Calculated properties

When the reaction [C4H9O3P]H* + HfCl4 → [C4H9O3P]HfCl3* + HCl at a full inhibitor layer of butylphosphonic acid (bound by BuPO3H2 + OH* → PC4H10O3* + H2O; 4.7 per nm²) on amorphous Ta2O5 with 4.7 OH per nm² (1.27 nm² cell) is calculated with r²SCAN+rVV10 (remark: one patch of a glass that a learned potential made; the slab has a lower form), the interatomic distance between the reacting hydrogen and chlorine atoms at the transition state is 1.42 angstrom, the interatomic distance between the reacting hafnium and oxygen atoms at the transition state is 2.14 angstrom, the interatomic distance between the reacting oxygen and hydrogen atoms at the transition state is 1.40 angstrom and the interatomic distance between the reacting hafnium and chlorine atoms at the transition state is 2.76 angstrom.
When an isolated Be⁰–Ca⁰ atom pair (lowest electronic state found, relative to the separate atoms) is calculated with scalar-relativistic r²SCAN (remark: not checked against measurements), the pair potential V(r) at r = 0.07 Å is 10272.5 eV, the pair potential V(r) at r = 0.1 Å is 6094.1 eV, the pair potential V(r) at r = 0.125 Å is 4300.9 eV, the pair potential V(r) at r = 0.15 Å is 3198.0 eV, the pair potential V(r) at r = 0.2 Å is 1946.9 eV and the pair potential V(r) at r = 0.25 Å is 1266.1 eV.